Simulation summary

ordered Al0.5In0.5OCl (Pmm2, orthorhombic) | SevenNet-0+D3(BJ) (machine-learned potential) (remark: doubtful: the cell and its end members may not have kept one structure) | ΔE_mix vs. Pmmn InOCl and Pmmn AlOCl: 85.48 meV/atom